{"formula": "orthorhombic LaCu3", "sg": "Pnma, no. 62", "xc": "DFT (r2SCAN)", "net magnetic moment [μB/atom]": 0.00}
{"formula": "triclinic HgZrS2", "sg": "P-1, no. 2", "xc": "rev-vdW-DF2", "net magnetic moment [μB/atom]": 0.00}
{"formula": "hexagonal Mg3Ir", "sg": "P63/mmc, no. 194", "xc": "DFT (r2SCAN)", "net magnetic moment [μB/atom]": 0.00}
{"formula": "monoclinic PbAl2Br8", "sg": "C2/m, no. 12", "xc": "r²SCAN+rVV10", "net magnetic moment [μB/atom]": 0.00}
{"formula": "orthorhombic AgAsSe", "sg": "Pnma, no. 62", "xc": "DFT (r2SCAN)", "net magnetic moment [μB/atom]": 0.00}
{"formula": "orthorhombic TlBa2FeO5", "sg": "Ima2, no. 46", "xc": "r²SCAN+U", "net magnetic moment [μB/atom]": 0.00}
{"formula": "orthorhombic BaLuCuS3", "sg": "Cmcm, no. 63", "xc": "DFT (r2SCAN)", "net magnetic moment [μB/atom]": 0.00}
{"formula": "ErBO3", "sg": "C2/c", "xc": "hybrid DFT (HSE06)", "remark": "4f moments left out", "net magnetic moment [μB/atom]": 0.00}
{"formula": "orthorhombic Ag2CdGeSe4", "sg": "Pna21, no. 33", "xc": "DFT (r2SCAN)", "net magnetic moment [μB/atom]": 0.00}
{"formula": "Tl3BiTe", "sg": "P21/m", "xc": "DFT (r2SCAN)", "net magnetic moment [μB/atom]": 0.00}
{"formula": "orthorhombic Na2Sn3O7", "sg": "Pnma, no. 62", "xc": "hybrid DFT (HSE06)", "net magnetic moment [μB/atom]": 0.00}
{"formula": "tetragonal MgZrN2", "sg": "I41/amd, no. 141", "xc": "rev-vdW-DF2", "net magnetic moment [μB/atom]": 0.00}